Relaxed structures from a DFT study of these cases:
- N on Si's site with added H near the interface of nitrided SiO2 on 4H-SiC(11-20)
- N on Si's site near the interface of nitrided SiO2 on 4H-SiC(11-20)

They can include metastable forms and reference structures, such as a clean host or a free molecule. Learned potentials proposed many of the starting structures, and made any amorphous part.

A periodic cell (C68H5N13O60Si106, charge +2), relaxed in r2SCAN:
252
Lattice="10.6618 0 0 0 10.0772 0 0.2082 1.0451 27.3764" pbc="T T T"
Si 2.63 0.18 0.578
C 2.721 2.143 0.554
Si 0.947 2.896 0.621
Si 8.012 0.417 0.708
Si 9.944 5.398 0.668
Si 6.194 7.831 0.7
C 6.298 9.705 0.695
Si 6.266 2.871 0.773
Si 4.582 5.301 0.765
Si 0.927 7.854 0.761
N 1 9.617 0.848
N 7.849 2.166 0.909
N 6.206 4.622 0.901
N 0.869 4.657 0.853
N 4.62 7.053 0.907
N 10.002 7.149 0.902
C 0.037 2.144 2.128
C 8.928 4.685 2.125
C 3.611 9.676 2.125
Si 0.067 0.257 2.155
Si 5.369 0.282 2.185
C 5.343 2.164 2.244
Si 3.577 2.76 2.187
Si 8.907 2.795 2.166
C 3.575 4.658 2.216
Si 1.812 5.289 2.193
Si 7.159 5.303 2.192
C 1.865 7.171 2.223
C 7.195 7.19 2.16
Si 3.637 7.771 2.195
Si 8.971 7.816 2.173
C 8.954 9.717 2.153
Si 2.709 0.239 3.692
Si 8.062 0.268 3.72
C 2.687 2.137 3.724
Si 0.911 2.771 3.709
C 0.925 4.663 3.748
Si 4.485 5.292 3.75
Si 9.812 5.301 3.718
Si 0.946 7.813 3.744
Si 6.287 7.819 3.725
C 0.93 9.705 3.739
C 6.278 9.71 3.728
C 8.057 2.17 3.751
Si 6.265 2.787 3.753
C 6.276 4.681 3.764
C 4.507 7.193 3.766
C 9.819 7.202 3.756
Si 0.049 0.262 5.268
Si 5.383 0.264 5.254
C 0.041 2.154 5.275
C 5.373 2.157 5.292
Si 3.591 2.773 5.261
Si 8.93 2.783 5.28
C 3.594 4.662 5.29
C 8.929 4.672 5.28
Si 1.814 5.292 5.276
Si 7.155 5.302 5.288
C 1.827 7.19 5.292
C 7.162 7.198 5.292
Si 3.603 7.819 5.271
Si 8.938 7.822 5.282
C 3.604 9.707 5.263
C 8.934 9.709 5.279
Si 2.705 0.268 6.791
Si 8.047 0.268 6.807
C 2.706 2.157 6.82
C 8.039 2.16 6.834
Si 0.928 2.779 6.807
Si 6.264 2.787 6.815
C 0.929 4.666 6.826
C 6.264 4.676 6.841
Si 4.483 5.296 6.814
Si 9.817 5.299 6.814
C 4.486 7.195 6.828
C 9.817 7.195 6.837
Si 0.929 7.82 6.809
Si 6.258 7.827 6.806
C 0.934 9.707 6.827
C 6.266 9.71 6.814
Si 3.575 7.829 8.327
Si 5.368 10.361 8.317
C 5.372 2.171 8.363
C 10.705 2.156 8.363
Si 3.589 2.787 8.354
Si 8.93 2.78 8.363
C 3.592 4.674 8.361
C 8.929 4.668 8.372
Si 1.808 5.297 8.354
Si 7.159 5.296 8.37
C 1.804 7.195 8.362
C 7.16 7.193 8.384
Si 8.935 7.824 8.362
C 3.596 9.716 8.357
C 8.931 9.708 8.364
Si 10.707 10.343 8.358
Si 6.222 7.859 9.836
C 2.703 2.168 9.916
C 8.037 2.156 9.919
Si 0.915 2.779 9.903
Si 6.268 2.791 9.892
C 0.926 4.667 9.906
C 6.27 4.695 9.931
Si 4.487 5.298 9.878
Si 9.802 5.288 9.915
C 4.488 7.202 9.88
C 9.773 7.187 9.939
Si 0.917 7.82 9.89
C 0.928 9.707 9.923
C 6.268 9.717 9.871
Si 8.058 10.345 9.894
Si 2.692 10.355 9.881
Si 5.351 10.356 11.346
C 5.387 2.161 11.434
C 3.642 4.694 11.436
Si 1.838 5.277 11.426
C 1.843 7.188 11.405
Si 3.589 7.855 11.358
C 3.591 9.726 11.438
C 8.942 9.706 11.446
C 10.694 2.152 11.453
Si 8.899 2.746 11.481
Si 3.587 2.789 11.459
C 8.9 4.676 11.477
Si 7.108 5.307 11.509
Si 8.937 7.845 11.497
Si 10.719 10.329 11.482
C 6.99 7.315 11.622
N 6.07 7.976 12.575
C 4.773 7.321 12.907
C 6.248 9.452 12.863
C 2.676 2.162 13.035
Si 0.897 2.732 13.02
Si 6.269 2.746 13.002
C 0.96 4.636 12.977
Si 4.567 5.306 12.973
Si 9.861 5.273 12.985
C 9.884 7.162 12.991
Si 1.022 7.793 12.973
Si 8.086 10.208 13.025
Si 2.695 10.36 13.003
C 8.004 2.059 13.067
C 6.313 4.652 13.075
C 0.956 9.677 13.076
N 2.161 7.081 14.147
N 5.241 2.061 14.233
N 10.596 1.988 14.325
N 3.581 4.639 14.28
Si 1.966 5.355 14.392
Si 3.687 7.862 14.44
N 9.039 9.543 14.374
Si 5.33 10.379 14.353
Si 3.68 2.866 14.464
C 3.631 9.696 14.477
Si 9.017 2.725 14.57
C 9.067 4.627 14.577
Si 7.31 5.297 14.588
Si 9.053 7.782 14.553
Si 10.628 10.323 14.587
N 7.501 7.025 14.657
H 6.75 7.543 15.095
H 3.136 10.031 15.398
O 6.394 9.993 15.495
O 1.046 5.108 15.72
H 8.441 2.227 15.835
O 6.452 4.756 15.839
O 9.945 7.099 15.756
O 4.361 7.32 15.806
Si 10.111 5.462 15.948
O 3.156 2.537 15.969
O 0.491 9.877 16.074
O 4.149 4.668 17.147
Si 6.449 10.003 17.11
Si 5.741 4.988 17.266
Si 3.329 3.299 17.422
O 9.605 5.007 17.402
Si 4.699 7.576 17.39
O 7.829 9.339 17.543
O 6.417 1.429 17.632
O 5.193 9.102 17.569
O 5.89 6.531 17.713
Si 0.568 9.944 17.726
O 0.389 1.413 18.113
O 1.891 3.537 18.072
O 6.39 3.966 18.315
O 3.438 7.324 18.349
O 2.004 9.434 18.259
O 4.221 2.436 18.465
O 10.114 9.089 18.541
Si 5.828 2.497 18.689
Si 0.947 2.618 19.024
Si 9.899 4.98 19.004
Si 8.561 9.237 18.989
O 0.464 5.997 19.305
Si 2.791 8.469 19.31
O 10.322 3.489 19.453
O 7.901 7.969 19.733
O 8.63 5.458 19.889
O 8.292 10.534 19.923
O 4.027 9.21 20.032
O 6.292 2.192 20.176
O 1.83 2.109 20.264
O 1.825 7.863 20.453
Si 0.683 6.76 20.725
Si 8.445 6.837 20.749
Si 7.229 1.129 20.96
O 9.917 7.389 21.186
Si 4.595 9.711 21.464
O 6.186 10.066 21.47
Si 2.379 1.782 21.738
O 3.768 0.978 21.773
O 1.051 5.694 21.887
O 7.478 6.614 22.012
O 8.066 1.937 22.086
O 1.202 0.931 22.465
O 4.301 8.545 22.54
O 2.692 3.113 22.611
O 9.696 4.094 22.611
O 7.017 4.2 22.9
Si 8.339 3.256 23.004
Si 0.193 5.127 23.146
Si 6.852 5.773 23.271
O 5.317 6.279 23.548
Si 4.947 7.851 23.846
O 10.197 6.336 23.966
O 6.396 8.51 24.062
Si 1.04 10.816 24.064
Si 2.339 3.359 24.172
O 1.219 4.503 24.216
O 10.152 10.703 24.438
O 8.594 2.77 24.537
O 1.92 9.556 24.522
O 7.704 5.956 24.648
O 1.678 2.029 24.812
O 8.895 8.238 25.037
O 7.574 10.508 25.012
O 3.615 3.739 25.076
Si 9.106 6.639 25.096
O 4.02 8.197 25.146
Si 8.906 1.324 25.176
Si 7.443 8.919 25.19
Si 2.862 9.153 25.766
Si 4.047 4.002 26.601
O 9.534 6.12 26.576
O 6.926 8.398 26.63
O 3.396 10.48 26.616
O 9.172 1.334 26.77
O 5.598 3.485 26.829
H 0.405 3.626 26.769
O 4.109 5.63 26.84
O 1.894 8.363 26.804
H 5.968 11.093 27.177

A periodic cell (C68H5N13O60Si106, charge +2), relaxed in r2SCAN:
252
Lattice="10.6618 0 0 0 10.0772 0 0.2082 1.0451 27.3764" pbc="T T T"
Si 2.634 0.175 0.583
C 2.724 2.135 0.557
Si 0.948 2.884 0.623
Si 8.018 0.404 0.716
Si 9.947 5.391 0.667
Si 6.198 7.821 0.702
C 6.303 9.694 0.7
Si 6.268 2.858 0.771
Si 4.585 5.293 0.764
Si 0.933 7.846 0.762
N 7.851 2.154 0.911
N 0.872 4.646 0.853
N 6.208 4.61 0.9
N 4.625 7.042 0.909
N 10.008 7.14 0.905
N 1.006 9.608 0.856
C 0.041 2.132 2.131
C 8.934 4.672 2.123
C 3.616 9.663 2.128
Si 0.073 0.244 2.163
Si 5.375 0.269 2.191
C 5.347 2.151 2.244
Si 3.58 2.749 2.189
Si 8.91 2.782 2.167
C 3.581 4.646 2.217
Si 1.816 5.278 2.193
Si 7.163 5.291 2.189
C 1.871 7.158 2.221
C 7.201 7.177 2.159
Si 3.643 7.758 2.198
Si 8.977 7.804 2.176
C 8.96 9.704 2.159
Si 2.718 0.223 3.7
Si 8.069 0.253 3.726
C 2.694 2.121 3.725
Si 0.916 2.756 3.713
C 0.933 4.647 3.748
Si 9.819 5.287 3.716
Si 0.955 7.797 3.747
Si 6.296 7.803 3.731
C 0.937 9.689 3.743
C 6.284 9.694 3.732
C 8.063 2.154 3.751
Si 6.27 2.772 3.755
C 6.283 4.665 3.761
Si 4.491 5.279 3.75
C 4.514 7.179 3.767
C 9.826 7.187 3.756
Si 0.058 0.244 5.275
Si 5.392 0.243 5.265
C 0.049 2.136 5.276
C 5.381 2.138 5.291
Si 3.598 2.755 5.266
Si 8.938 2.766 5.282
C 3.603 4.643 5.289
C 8.938 4.655 5.275
Si 1.823 5.276 5.275
Si 7.163 5.288 5.283
C 1.837 7.173 5.292
C 7.171 7.181 5.294
Si 3.617 7.801 5.279
Si 8.947 7.805 5.285
C 3.612 9.689 5.267
C 8.942 9.692 5.282
C 2.714 2.135 6.822
C 8.048 2.141 6.831
Si 0.937 2.76 6.81
Si 6.272 2.765 6.814
C 0.94 4.648 6.824
C 6.274 4.655 6.831
Si 4.494 5.279 6.814
Si 9.829 5.284 6.807
C 4.5 7.175 6.83
C 9.829 7.178 6.834
Si 0.943 7.801 6.814
Si 6.275 7.804 6.824
C 0.944 9.688 6.831
C 6.276 9.69 6.821
Si 2.717 10.321 6.804
Si 8.055 10.325 6.812
Si 7.172 5.287 8.348
Si 3.598 7.804 8.341
Si 5.383 10.318 8.343
C 5.381 2.139 8.356
C 10.714 2.136 8.363
Si 3.6 2.756 8.359
Si 8.938 2.759 8.36
C 3.603 4.646 8.36
C 8.941 4.65 8.359
Si 1.825 5.278 8.351
C 1.825 7.174 8.357
C 7.172 7.181 8.397
Si 8.947 7.807 8.361
C 3.606 9.692 8.363
C 8.944 9.691 8.364
Si 10.721 10.321 8.367
C 2.711 2.135 9.919
C 8.044 2.139 9.916
Si 0.931 2.754 9.9
Si 6.266 2.758 9.882
C 0.94 4.646 9.9
C 6.275 4.662 9.886
Si 4.491 5.277 9.878
Si 9.828 5.275 9.887
C 4.504 7.175 9.874
C 9.817 7.171 9.919
Si 0.961 7.8 9.894
Si 6.245 7.812 9.899
C 0.946 9.685 9.931
C 6.277 9.692 9.901
Si 2.72 10.311 9.908
Si 8.059 10.318 9.894
C 5.367 2.182 11.407
C 3.615 4.67 11.428
C 8.942 4.651 11.443
Si 7.157 5.164 11.432
Si 1.832 5.272 11.427
C 1.893 7.181 11.413
Si 3.691 7.802 11.412
C 8.932 9.69 11.448
Si 5.384 10.382 11.401
C 10.714 2.131 11.451
Si 8.934 2.743 11.46
Si 3.585 2.767 11.46
Si 8.989 7.804 11.469
C 3.627 9.693 11.468
Si 10.731 10.307 11.484
C 7.075 7.17 11.567
N 6.376 7.253 12.826
C 8.045 2.161 13.034
Si 0.903 2.718 13.027
Si 6.253 2.731 12.976
C 0.948 4.631 12.987
C 6.268 4.588 12.988
Si 4.503 5.209 12.984
Si 9.86 5.277 12.967
C 4.872 7.128 12.959
C 9.936 7.169 12.973
Si 1.07 7.813 12.97
C 6.284 9.976 12.954
Si 2.73 10.338 13.027
Si 8.081 10.362 12.999
C 2.686 2.151 13.057
H 6.176 8.922 13.145
C 0.969 9.684 13.094
N 7.177 7.054 13.981
N 2.225 7.118 14.133
N 10.58 1.998 14.336
N 5.239 2.225 14.309
N 3.506 4.643 14.313
Si 8.868 7.846 14.332
N 8.984 9.586 14.315
Si 7.204 5.276 14.442
Si 1.909 5.419 14.402
Si 5.371 10.565 14.432
Si 9.002 2.763 14.547
Si 3.643 2.895 14.508
C 8.986 4.667 14.533
Si 3.797 7.824 14.468
C 3.724 9.689 14.473
Si 10.599 10.318 14.587
H 3.193 9.939 15.404
O 6.38 10.118 15.592
O 0.866 5.37 15.677
O 9.343 7.111 15.707
H 8.402 2.273 15.804
O 6.453 4.969 15.814
Si 9.902 5.552 15.913
O 4.331 7.312 15.891
O 3.13 2.538 16.015
O 0.423 9.854 16.083
O 4.162 4.685 17.124
Si 6.427 10.024 17.187
Si 5.743 5.049 17.263
Si 3.333 3.333 17.448
O 9.514 5.086 17.396
Si 4.685 7.597 17.457
O 5.169 9.122 17.63
O 7.811 9.353 17.595
Si 0.54 9.97 17.733
O 6.407 1.427 17.766
O 5.869 6.555 17.814
O 0.401 1.455 18.076
O 1.887 3.598 18.078
O 6.424 3.986 18.247
O 1.974 9.445 18.258
O 3.414 7.335 18.404
O 4.223 2.515 18.528
O 10.098 9.144 18.591
Si 5.835 2.561 18.738
Si 0.923 2.666 19.002
Si 9.848 5.026 18.99
Si 8.542 9.284 19.036
O 0.419 6.033 19.302
Si 2.752 8.494 19.33
O 10.28 3.526 19.399
O 7.884 8.023 19.794
O 8.592 5.493 19.9
O 3.974 9.258 20.049
O 8.274 10.595 19.953
O 6.314 2.324 20.237
O 1.78 2.156 20.262
O 1.785 7.889 20.474
Si 0.654 6.775 20.734
Si 8.422 6.864 20.777
Si 7.212 1.196 20.985
O 9.897 7.397 21.22
Si 4.563 9.762 21.467
O 6.148 10.134 21.453
Si 2.341 1.823 21.731
O 3.736 1.029 21.777
O 1.032 5.696 21.883
O 7.457 6.627 22.037
O 8.056 1.95 22.142
O 1.177 0.956 22.461
O 4.295 8.589 22.545
O 2.651 3.152 22.608
O 9.685 4.104 22.637
O 7.004 4.215 22.94
Si 8.328 3.275 23.047
Si 0.184 5.144 23.155
Si 6.834 5.79 23.295
O 5.3 6.304 23.559
Si 4.941 7.881 23.842
O 10.181 6.357 23.965
O 6.393 8.534 24.058
Si 1.024 10.835 24.059
Si 2.321 3.382 24.176
O 1.213 4.538 24.235
O 10.137 10.716 24.435
O 1.909 9.578 24.52
O 8.591 2.793 24.58
O 7.687 5.982 24.671
O 1.657 2.05 24.809
O 8.893 8.258 25.046
O 7.564 10.525 25.031
O 3.607 3.739 25.076
Si 9.098 6.657 25.102
O 4.015 8.217 25.143
Si 8.902 1.334 25.191
Si 7.438 8.934 25.193
Si 2.852 9.167 25.76
Si 4.046 3.995 26.6
O 9.536 6.124 26.575
O 6.918 8.395 26.627
O 3.394 10.487 26.615
O 9.183 1.319 26.784
O 5.597 3.476 26.828
H 0.406 3.614 26.772
O 4.11 5.623 26.84
O 1.892 8.367 26.797
H 5.975 11.084 27.182

A periodic cell (C68H5N13O60Si106, charge +2), relaxed in r2SCAN:
252
Lattice="10.6618 0 0 0 10.0772 0 0.2082 1.0451 27.3764" pbc="T T T"
Si 2.634 0.174 0.587
C 2.726 2.132 0.56
Si 0.951 2.881 0.625
Si 8.019 0.402 0.714
Si 9.95 5.387 0.673
Si 6.197 7.817 0.706
C 6.304 9.691 0.699
Si 6.269 2.855 0.774
Si 4.588 5.288 0.771
Si 0.934 7.844 0.762
N 7.853 2.151 0.911
N 0.874 4.643 0.856
N 6.21 4.606 0.903
N 4.625 7.038 0.915
N 10.01 7.136 0.905
N 1.006 9.606 0.854
C 0.042 2.128 2.131
C 8.934 4.668 2.126
C 3.618 9.66 2.129
Si 0.073 0.24 2.161
Si 5.376 0.265 2.19
C 5.349 2.147 2.246
Si 3.583 2.745 2.192
Si 8.913 2.778 2.167
C 3.582 4.642 2.222
Si 1.82 5.274 2.196
Si 7.165 5.286 2.194
C 1.872 7.154 2.223
C 7.202 7.173 2.161
Si 3.644 7.755 2.203
Si 8.978 7.8 2.174
C 8.961 9.7 2.156
Si 2.719 0.218 3.699
Si 8.068 0.248 3.721
C 2.695 2.117 3.727
C 8.064 2.15 3.75
Si 0.919 2.751 3.711
C 0.932 4.643 3.75
Si 9.82 5.282 3.717
Si 0.954 7.793 3.746
Si 6.296 7.799 3.731
C 0.939 9.685 3.741
C 6.286 9.69 3.729
Si 6.272 2.767 3.755
C 6.283 4.661 3.766
Si 4.493 5.274 3.756
C 4.515 7.174 3.773
C 9.828 7.183 3.753
Si 0.059 0.239 5.27
Si 5.394 0.239 5.259
C 0.05 2.131 5.275
C 5.381 2.134 5.292
Si 3.6 2.749 5.265
Si 8.939 2.761 5.277
C 3.601 4.639 5.294
C 8.936 4.65 5.276
Si 1.824 5.27 5.277
Si 7.162 5.282 5.288
C 1.839 7.168 5.293
C 7.172 7.177 5.295
Si 3.616 7.796 5.284
Si 8.946 7.8 5.277
C 3.615 9.684 5.266
C 8.945 9.688 5.276
C 2.716 2.129 6.823
C 8.046 2.136 6.827
Si 0.94 2.753 6.805
Si 6.27 2.763 6.815
C 0.936 4.642 6.825
C 6.27 4.651 6.838
Si 4.49 5.271 6.822
Si 9.826 5.276 6.806
C 4.499 7.168 6.841
C 9.831 7.171 6.827
Si 0.946 7.795 6.811
Si 6.272 7.8 6.821
C 0.949 9.681 6.826
C 6.279 9.687 6.812
Si 2.722 10.313 6.801
Si 8.055 10.322 6.8
Si 8.936 7.801 8.339
Si 5.386 10.328 8.325
C 5.382 2.145 8.363
C 10.712 2.127 8.357
Si 3.6 2.754 8.357
Si 8.937 2.756 8.35
C 3.599 4.642 8.369
C 8.929 4.644 8.358
Si 1.821 5.268 8.352
Si 7.157 5.277 8.363
C 1.834 7.164 8.363
C 7.163 7.171 8.398
Si 3.612 7.795 8.361
C 3.617 9.68 8.359
C 8.949 9.685 8.352
Si 0.065 10.315 8.354
C 2.71 2.112 9.911
C 8.047 2.137 9.907
Si 0.931 2.744 9.89
Si 6.27 2.751 9.897
C 0.921 4.632 9.894
C 6.267 4.668 9.923
Si 4.479 5.263 9.904
Si 9.808 5.259 9.886
C 4.5 7.162 9.936
C 9.817 7.158 9.878
Si 0.953 7.791 9.887
Si 6.255 7.836 9.897
C 0.958 9.675 9.921
C 6.289 9.694 9.854
Si 2.738 10.302 9.896
Si 8.072 10.327 9.871
C 5.395 2.092 11.436
C 10.707 2.133 11.441
Si 8.921 2.748 11.447
C 3.588 4.602 11.426
Si 1.809 5.24 11.423
C 1.802 7.152 11.414
Si 9.072 7.844 11.415
C 8.977 9.703 11.419
Si 5.421 10.251 11.384
Si 3.583 2.717 11.454
C 8.903 4.655 11.452
Si 7.126 5.272 11.478
Si 3.571 7.764 11.456
C 3.628 9.659 11.464
Si 0.1 10.322 11.467
C 7.148 7.297 11.566
N 6.868 7.968 12.82
C 6.447 9.461 12.885
C 2.665 2.103 13.043
C 8.016 2.119 13.033
Si 0.894 2.717 13.01
Si 6.239 2.724 12.984
C 0.912 4.612 12.977
C 6.203 4.648 13.011
Si 4.381 5.219 13.006
Si 9.837 5.278 12.958
C 4.295 7.062 13.037
C 9.886 7.176 12.951
Si 1.002 7.781 12.991
Si 2.73 10.306 13.01
Si 8.168 10.32 12.991
H 5.317 7.388 13.072
C 0.965 9.672 13.084
N 7.331 7.322 13.986
N 5.245 2.012 14.237
N 10.573 2.035 14.33
N 3.438 4.542 14.329
N 1.919 7.077 14.303
N 9.068 9.63 14.338
Si 1.829 5.325 14.444
Si 7.194 5.426 14.37
Si 8.994 7.905 14.417
Si 5.398 10.305 14.375
Si 3.64 2.785 14.491
Si 8.976 2.779 14.544
C 8.94 4.701 14.522
Si 3.503 7.766 14.544
C 3.67 9.623 14.477
Si 10.659 10.371 14.596
H 3.237 10.036 15.401
O 6.411 9.969 15.558
O 0.827 5.133 15.732
O 9.505 7.117 15.739
H 8.392 2.289 15.808
O 6.438 5.254 15.76
Si 9.898 5.506 15.939
O 4.137 7.282 15.947
O 3.184 2.44 16.02
O 0.479 9.906 16.088
O 4.171 4.651 17.055
Si 5.727 5.099 17.207
Si 6.395 9.968 17.165
Si 3.363 3.296 17.422
O 9.466 5.09 17.425
Si 4.578 7.595 17.481
O 5.095 9.122 17.596
O 7.763 9.293 17.609
O 6.403 1.401 17.666
Si 0.537 9.995 17.745
O 5.769 6.567 17.859
O 0.363 1.471 18.105
O 1.92 3.564 18.056
O 6.473 3.975 18.075
O 1.963 9.488 18.297
O 4.274 2.528 18.519
O 3.346 7.346 18.478
O 10.081 9.135 18.547
Si 5.892 2.568 18.643
Si 0.942 2.676 19.006
Si 9.845 5.046 19.012
Si 8.535 9.262 19.03
O 0.398 6.08 19.313
O 10.322 3.561 19.418
Si 2.718 8.535 19.382
O 7.882 8.013 19.807
O 8.59 5.486 19.936
O 8.298 10.586 19.933
O 6.412 2.365 20.134
O 3.957 9.3 20.066
O 1.806 2.16 20.259
O 1.745 7.946 20.526
Si 0.636 6.803 20.758
Si 8.411 6.862 20.803
Si 7.24 1.226 20.943
O 9.877 7.408 21.255
O 6.151 10.191 21.414
Si 4.573 9.8 21.474
Si 2.347 1.842 21.74
O 3.75 1.062 21.811
O 1.028 5.711 21.89
O 8.067 1.975 22.112
O 7.437 6.633 22.054
O 1.182 0.967 22.459
O 4.324 8.614 22.541
O 2.637 3.177 22.612
O 9.685 4.118 22.642
O 7 4.219 22.948
Si 8.329 3.285 23.042
Si 0.182 5.156 23.165
Si 6.824 5.792 23.312
O 5.29 6.31 23.57
Si 4.947 7.893 23.843
O 10.175 6.365 23.972
O 6.404 8.534 24.058
Si 1.023 10.842 24.057
Si 2.315 3.395 24.184
O 1.21 4.553 24.247
O 10.135 10.718 24.427
O 1.909 9.587 24.52
O 8.588 2.79 24.57
O 7.682 5.984 24.683
O 1.649 2.06 24.808
O 7.563 10.526 25.034
O 3.606 3.741 25.08
Si 9.095 6.659 25.114
O 4.016 8.231 25.139
O 8.895 8.26 25.061
Si 8.902 1.334 25.189
Si 7.439 8.935 25.201
Si 2.852 9.175 25.76
Si 4.047 3.994 26.605
O 9.536 6.118 26.581
O 6.911 8.392 26.628
O 3.394 10.492 26.614
O 9.185 1.322 26.78
O 5.598 3.474 26.829
H 0.409 3.613 26.774
O 4.111 5.621 26.845
O 1.895 8.369 26.796
H 5.974 11.079 27.182
